Calculated properties

a mean-field microkinetic model on optB88-vdW//rev-vdW-DF2 (worse than guessing on published processes) gives thermal atomic layer deposition of RuAl from sequential pulses of RuH₂(PF₃)₄ and AlH₃(N(CH₃)₃) on the Al-terminated RuAl(100) surface (doses: 10 Pa for 2 s then 100 Pa for 10 s, with 5 s purges) (remark: this model missed its lab check; growth from the precursor alone may be false; some by-products' volatility is assumed; the cycles deposit an excess of the co-reactant's metal, with solid AlP favoured; the co-reactant alone keeps depositing its own metal) a net areal density of Al atoms added per cycle at 200 °C of 7.1 atoms/nm² and a net areal density of Ru atoms added per cycle at 200 °C of 0.015 atoms/nm². a mean-field microkinetic model on optB88-vdW//rev-vdW-DF2 (worse than guessing on published processes) gives Al-terminated NiAl(100) under thermal ALD of NiAl with Ni(EtCp)2 and Al(C₂H₅)₃ pulses in that sequence (doses: 10 Pa for 2 s then 100 Pa for 10 s, with 5 s purges) (remark: this model missed its lab check; the model has no sink for the precursor's carbon, so any that stays limits growth; the cycles deposit an excess of the co-reactant's metal, with solid Al4C3 favoured; the co-reactant alone keeps depositing its own metal) a net areal density of Al atoms added per cycle at 200 °C of 4.0 atoms/nm² and a net areal density of Ni atoms added per cycle at 200 °C of 0.0095 atoms/nm².